Computed values

The (0 1 0) facet of LaRh$_{3}$Si$_{2}$ in Imma (outermost layer Si, subsurface 2 Rh) was studied in r2SCAN meta-GGA, where its work function equals 4.80 eV.
The (01-12) surface plane of rhombohedral Al7Au3Nd in R-3c (terminated by half a plane of Al over Au) was studied in r2SCAN meta-GGA, where its work function equals 4.20 eV.
Within r2SCAN meta-GGA, the (1 1 0) facet of ScZr$_{2}$ in Cmcm (outermost layer ScZr, subsurface 2 Zr) is found to have a work function of 3.14 eV.
Within r2SCAN meta-GGA, the (0 0 1) facet of Ca$_{4}$Fe$_{9}$O$_{17}$ in C2 (outermost layer O, subsurface Fe$_{3}$O) is found to have a work function of 3.84 eV.